DFT results

LiAlSiSe4 (space group I-4) was studied in GGA-PBEsol (remark: doubtful), where its hole mass (harmonic mean over directions) equals 0.605 m_e.